Ni6In2N in Fm-3m, cubic by HSE06 hybrid DFT → Hill shear modulus 55.83 GPa, Young's modulus (Voigt–Reuss–Hill average) 150.3 GPa, single-crystal elastic constant C11 206.3 GPa, single-crystal elastic constant C12 141.6 GPa, single-crystal elastic constant C44 80.44 GPa, Poisson's ratio (Hill) 0.346
InAl2As2Bi in Pm by DFT (PBEsol) → Hill shear modulus 25.68 GPa, Young's modulus (Voigt–Reuss–Hill average) 66.50 GPa, Poisson's ratio (Hill) 0.295, vL (polycrystal) 4.050 km/s, isotropic aggregate VS 2.185 km/s, ΘD (elastic) 241.6 K
HgZnSe2 in Pmn21, orthorhombic by DFT (PBEsol) → Hill shear modulus 19.87 GPa, Young's modulus (Voigt–Reuss–Hill average) 53.35 GPa, Poisson's ratio (Hill) 0.343, vL (polycrystal) 3.458 km/s, isotropic aggregate VS 1.692 km/s, ΘD (elastic) 192.6 K
Pb2HfNbO6 in R3m, rhombohedral by SevenNet-l3i5 (machine-learned potential) → Hill shear modulus 51.31 GPa, Young's modulus (Voigt–Reuss–Hill average) 136.1 GPa, single-crystal elastic constant C11 201.3 GPa, single-crystal elastic constant C12 92.59 GPa, single-crystal elastic constant C13 103.7 GPa, single-crystal elastic constant C33 175.5 GPa
Al5P2As3 in Imm2, orthorhombic by PET-OMat-S+D3(BJ) (machine-learned potential) → Hill shear modulus 41.94 GPa, Young's modulus (Voigt–Reuss–Hill average) 107.0 GPa, Poisson's ratio (Hill) 0.275, empirically predicted hardness HV 6.334 GPa, vL (polycrystal) 6.477 km/s, isotropic aggregate VS 3.606 km/s
Mg2TeO5 in Cmcm, orthorhombic by SevenNet-0 (machine-learned potential) → Hill shear modulus 55.25 GPa, Young's modulus (Voigt–Reuss–Hill average) 143.4 GPa, Poisson's ratio (Hill) 0.298, vL (polycrystal) 6.749 km/s, isotropic aggregate VS 3.621 km/s, ΘD (elastic) 517.1 K
BaCa3Pd in Pm-3m by r2SCAN meta-GGA → Hill shear modulus 11.21 GPa, Young's modulus (Voigt–Reuss–Hill average) 29.06 GPa, single-crystal elastic constant C11 42.78 GPa, single-crystal elastic constant C12 14.24 GPa, single-crystal elastic constant C44 9.54 GPa, Poisson's ratio (Hill) 0.296
Sc2HfAlC in P4/mmm, tetragonal by MACE-MPA-0 (machine-learned potential) → Hill shear modulus 87.78 GPa, Young's modulus (Voigt–Reuss–Hill average) 209.6 GPa, single-crystal elastic constant C11 204.8 GPa, single-crystal elastic constant C12 54.77 GPa, single-crystal elastic constant C13 58.96 GPa, single-crystal elastic constant C33 283.2 GPa
CsRb2Ir3S6 in Cm, monoclinic by DFT (PBEsol) → Hill shear modulus 41.01 GPa, Young's modulus (Voigt–Reuss–Hill average) 104.5 GPa, max. Γ phonon freq. (computed cell) 374.6 1/cm, mixing enthalpy with respect to R3m CsIrS2 and R3m RbIrS2 3.291 meV per atom, Poisson's ratio (Hill) 0.274, vL (polycrystal) 4.319 km/s
TiVN in P4/nmm by PET-OMat-S (machine-learned potential) → Hill shear modulus 112.5 GPa, Young's modulus (Voigt–Reuss–Hill average) 286.9 GPa, single-crystal elastic constant C11 338.1 GPa, single-crystal elastic constant C12 151.6 GPa, single-crystal elastic constant C13 137.5 GPa, single-crystal elastic constant C33 379.3 GPa
Mg2CdHg4Se7 in R3m, rhombohedral by PET-OMat-S+D3(BJ) (machine-learned potential) → Hill shear modulus 13.94 GPa, Young's modulus (Voigt–Reuss–Hill average) 38.14 GPa, single-crystal elastic constant C11 72.32 GPa, single-crystal elastic constant C12 38.84 GPa, single-crystal elastic constant C13 33.95 GPa, single-crystal elastic constant C33 73.32 GPa
TaW5Mo2 in I4/mmm by PET-OMat-S (machine-learned potential) → Hill shear modulus 116.8 GPa, Young's modulus (Voigt–Reuss–Hill average) 306.3 GPa, single-crystal elastic constant C11 458.2 GPa, single-crystal elastic constant C12 178.4 GPa, single-crystal elastic constant C13 175.9 GPa, single-crystal elastic constant C33 459.2 GPa
BaSrIn in F-43m, cubic by PET-MAD-S 1.6 (machine-learned potential) → Hill shear modulus 10.03 GPa, Young's modulus (Voigt–Reuss–Hill average) 24.80 GPa, single-crystal elastic constant C11 36.17 GPa, single-crystal elastic constant C12 5.44 GPa, single-crystal elastic constant C44 7.49 GPa, Poisson's ratio (Hill) 0.236
Mg2ZnCdHf2O8 in Imm2 by SevenNet-l3i5 (machine-learned potential) → Hill shear modulus 52.64 GPa, Young's modulus (Voigt–Reuss–Hill average) 138.9 GPa, Poisson's ratio (Hill) 0.320, vL (polycrystal) 5.446 km/s, isotropic aggregate VS 2.804 km/s, ΘD (elastic) 401.7 K
B5P2As2Sb in Imm2, orthorhombic by PET-OMAD-S (machine-learned potential) → Hill shear modulus 106.6 GPa, Young's modulus (Voigt–Reuss–Hill average) 253.9 GPa, Poisson's ratio (Hill) 0.191, empirically predicted hardness HV 16.09 GPa, vL (polycrystal) 7.649 km/s, isotropic aggregate VS 4.726 km/s
HfZr2Ti3N6 in C2/m, monoclinic by PET-OMat-S (machine-learned potential) → Hill shear modulus 139.8 GPa, Young's modulus (Voigt–Reuss–Hill average) 353.3 GPa, max. Γ phonon freq. (computed cell) 541.2 1/cm, mixing enthalpy with respect to R-3m HfTiN2 and R-3m ZrTiN2 -0.075 meV per atom, Poisson's ratio (Hill) 0.263, vL (polycrystal) 7.612 km/s
Mg2CoSn in P63/mmc, hexagonal by SevenNet-0 (machine-learned potential) → Hill shear modulus 31.68 GPa, Young's modulus (Voigt–Reuss–Hill average) 85.02 GPa, single-crystal elastic constant C11 128.0 GPa, single-crystal elastic constant C12 89.62 GPa, single-crystal elastic constant C13 51.99 GPa, single-crystal elastic constant C33 164.1 GPa
GaAlB2P4 in Cm, monoclinic by PET-MAD-S 1.6 (machine-learned potential) → Hill shear modulus 83.44 GPa, Young's modulus (Voigt–Reuss–Hill average) 199.5 GPa, Poisson's ratio (Hill) 0.196, empirically predicted hardness HV 12.60 GPa, vL (polycrystal) 8.265 km/s, isotropic aggregate VS 5.084 km/s
Ti6AlSn in P4/mmm, tetragonal by PET-OMAD-S (machine-learned potential) → Hill shear modulus 35.89 GPa, Young's modulus (Voigt–Reuss–Hill average) 96.76 GPa, single-crystal elastic constant C11 125.3 GPa, single-crystal elastic constant C12 96.76 GPa, single-crystal elastic constant C13 94.96 GPa, single-crystal elastic constant C33 129.8 GPa
Hf3TaPd2 in P4mm by PET-OMat-S (machine-learned potential) → Hill shear modulus 45.49 GPa, Young's modulus (Voigt–Reuss–Hill average) 123.2 GPa, single-crystal elastic constant C11 204.7 GPa, single-crystal elastic constant C12 97.77 GPa, single-crystal elastic constant C13 127.9 GPa, single-crystal elastic constant C33 158.9 GPa
TiAuGa in F-43m, cubic by PET-OMAD-S (machine-learned potential) → Hill shear modulus 54.45 GPa, Young's modulus (Voigt–Reuss–Hill average) 143.0 GPa, single-crystal elastic constant C11 173.0 GPa, single-crystal elastic constant C12 104.4 GPa, single-crystal elastic constant C44 74.22 GPa, Poisson's ratio (Hill) 0.313
Cd2Hg3Zn3Se8 in P3m1 by DFT (PBEsol) → Hill shear modulus 17.32 GPa, Young's modulus (Voigt–Reuss–Hill average) 46.97 GPa, single-crystal elastic constant C11 74.74 GPa, single-crystal elastic constant C12 43.41 GPa, single-crystal elastic constant C13 38.96 GPa, single-crystal elastic constant C33 100.1 GPa
Al4NP3 in Cm by GFN1-xTB (tight binding) → Hill shear modulus 36.47 GPa, Young's modulus (Voigt–Reuss–Hill average) 93.70 GPa, max. Γ phonon freq. (computed cell) 452.9 1/cm, Poisson's ratio (Hill) 0.284, empirically predicted hardness HV 5.508 GPa, vL (polycrystal) 7.213 km/s
Ba2Pd3 in Immm, orthorhombic by MACE-MPA-0 (machine-learned potential) → Hill shear modulus 18.78 GPa, Young's modulus (Voigt–Reuss–Hill average) 49.89 GPa, Poisson's ratio (Hill) 0.328, vL (polycrystal) 3.152 km/s, isotropic aggregate VS 1.595 km/s, ΘD (elastic) 178.1 K